compound & symmetry & case & functional & calculated bandgap [eV] \\
\hline
B2 ScRu & Pm-3m & (110) surface, 9.0 Å film & LDA (VWN) & 0.00 \\
NiPt$_7$GeSi$_7$ & Pm, #6 & - & DFT-r2SCAN & 0.00 \\